Simulation summary

crystal & space group & functional & result \\
\hline
Sc$_2$Y & R$\bar{3}$m & DFT-PBEsol & crystallographic density D$_x$ 3.837 g/cm^3; average nearest-neighbor distance 3.223 Å; unit-cell edge length a 3.349 Å; unit cell dimension c 23.90 Å; avg. NN distance at the Sc site (12 neighbors) 3.302 Å \\
HfSnS3Se & P3m1 & PBE+D3(BJ) & crystallographic density D$_x$ 5.705 g/cm^3; average nearest-neighbor distance 2.582 Å; unit-cell edge length a 3.665 Å; unit cell dimension c 11.82 Å; avg. NN distance at the Hf site (6 neighbors) 2.606 Å \\